crystal & space group & functional & specific heat capacity at constant volume c$_V$ (T = 298 K) [J g⁻¹ K⁻¹] \\
\hline
BaY2S4 & Pnma & r2SCAN+rVV10 & 0.366 \\
tetragonal ScK$_2$Si$_4$O$_{10}$F & I4/m, No. 87 & r2SCAN & 0.734 \\
Pd(AsF6)2 & P-1 & r2SCAN+rVV10 & 0.598 \\
tetragonal barium lanthanum sulfide (BaLa$_2$S$_4$) & I$\bar{4}$2d, No. 122 & r2SCAN+rVV10 & 0.303 \\
rhombohedral TlBS$_2$ & R$\bar{3}$m, No. 166 & r2SCAN & 0.288 \\
chromatite (CrCaO$_4$) & - & r2SCAN & 0.698 \\
O3-LiCoO2 & - & r2SCAN+U & 0.709 \\
tetragonal ScNiON & P4/mmm, No. 123 & r2SCAN & 0.589 \\